Simulation summary

wurtzite GaN (P63mc), B on Ga's site next to In on Ga's site, charge +1, spin 1/2, about C1 symmetry, nucleus: Ga with 4 N at 1.93 to 1.95 Å, 1.93 Å from the atom with the most spin, the higher in isotropic coupling's size of 2 such by DD-PBE0 on HSE06 geometries (remark: the isotropic part lacks core polarization) -> ⁶⁹Ga isotropic hyperfine coupling -94.9 MHz, axial hyperfine coupling constant b of ⁶⁹Ga (with A∥ = a + 2b) -0.82 MHz
monoclinic gallium oxide, nearest-neighbor Zn<sub>Ga</sub>–Fe<sub>Ga</sub> pair, charge +1, spin 3/2, on the Ga site with 4 O at a mean 1.84 Å and the Ga site with 6 O at a mean 2.00 Å, about C1 symmetry, nucleus: Ga with 6 O at 1.91 to 2.11 Å, 3.09 Å from the atom with the most spin by r2SCAN on HSE06 geometries (remark: the ground state is unsure; the isotropic part lacks core polarization; in a test radical the isotropic part was over 25% off the all-electron value) -> ⁶⁹Ga isotropic hyperfine coupling 6.15 MHz, axial hyperfine coupling constant b of ⁶⁹Ga (with A∥ = a + 2b) 1.06 MHz